Computed values

Q: What does r²SCAN give for a neutral N vacancy in CaRhN [P42/mmc] (24-atom cell)?
A: The DOS near EF (about ±0.4 eV) is 0.603 states/eV per atom.